{"compound": "diamond cubic silicon", "space_group": "Fd-3m, no. 227", "system": "interstitial Al, total spin moment of 1 μB in the +2 charge state and 0 μB in the +1 charge state", "method": "HSE06 + one-dimensional multiphonon theory", "remark": "other routes probably dominate; such values missed their lab check badly, and real capture can be far faster", "direct multiphonon capture cross-section at 300 K (hole capture at charge +1) [cm²]": 1.2e-23, "direct multiphonon capture cross-section at 150 K (hole capture at charge +1) [cm²]": 1.6e-24, "direct multiphonon capture cross-section at 450 K (hole capture at charge +1) [cm²]": 4.6e-23, "direct multiphonon capture coefficient at 300 K (hole capture at charge +1) [cm³/s]": 1.8e-16, "activation energy of the capture cross-section near 300 K (hole capture at charge +1) [eV]": 0.08}